crystal & method & remark & dissociation energy (T = 0 K) [eV] \\
\hline
gas-phase dissociation Si(vinyl)Cl3⁺ → SiCl3⁺ + C2H3 & ωB97M-V//ωB97X-D3(BJ) & not checked against measurements & 2.00 \\
gas-phase release of a singly charged chlorine cation from IrCl2Br2⁺ to form IrClBr2 & ωB97M-V//ωB97X-D3(BJ) & not checked against measurements & 6.00 \\
Li⁻ + F dissociation channel of gas-phase LiF⁻ & ωB97M-V//ωB97X-D3(BJ) & not checked against measurements & 5.63 \\
dissociation of gas-phase RuO2Cl2⁺ into RuOCl2⁺ and O & ωB97M-V//ωB97X-D3(BJ) & not checked against measurements & 2.93 \\
OH⁻ + SbO fragmentation channel of gas-phase SbO(OH)⁻ & ωB97M-V//ωB97X-D3(BJ) & not checked against measurements & 3.30 \\
gas-phase dissociation Al(OiPr)2⁺ (rearranged) → Al(OiPr)⁺ + OiPr & ωB97M-V//ωB97X-D3(BJ) & not checked against measurements & 4.89 \\
the gas-phase dissociation Zr(iPr)(OMe)3⁺ → Zr(iPr)(OMe)2 + OCH3⁺ (rearranged) & ωB97M-V//ωB97X-D3(BJ) & not checked against measurements & 5.10 \\
breakup of free TaCl(NH2)⁺ into the NH2⁺ fragment ion and its neutral partner TaCl & ωB97M-V//ωB97X-D3(BJ) & not checked against measurements; a ground state's spin is unsure & 8.47 \\
the gas-phase dissociation SiMeCl3⁻ → SiMeCl2⁻ + Cl & ωB97M-V//ωB97X-D3(BJ) & not checked against measurements & 2.82 \\
gas-phase release of a singly charged oxygen cation from CoOCl⁺ to form CoCl & ωB97M-V//ωB97X-D3(BJ) & not checked against measurements; unsure, as CCSD(T) disagrees; the double hybrid and the other functionals disagree; a ground state's spin is unsure & 6.50 \\
loss of neutral NH2 from Bi(NH2)3⁻ to form Bi(NH2)2⁻ in the gas phase & ωB97M-V//ωB97X-D3(BJ) & not checked against measurements; the ion is at best metastable; a dipole-bound anion wouldn't show in this basis & 1.30 \\
gas-phase release of a singly charged fluorine cation from SiF3(OCH2CF3)⁺ to form SiF2(OCH2CF3) & ωB97M-V//ωB97X-D3(BJ) & not checked against measurements & 13.11 \\